[r2SCAN] tetragonal Al4Ca [I4/mmm, #139], (100) facet, 10.7 Å thick film: average nearest-neighbor distance ⟨d_NN⟩ = 2.744 Å, slab thickness d between the centres of the outermost atoms = 8.994 Å, minimum interatomic distance = 2.542 Å
[rVV10] 2H-S2Ta, Si_S defect, site fraction 1/16: cell parameter a = 3.355 Å, c = 11.80 Å, average distance from the dopant site to its 3 nearest neighbors = 2.708 Å, change in average atomic volume = -3.215 %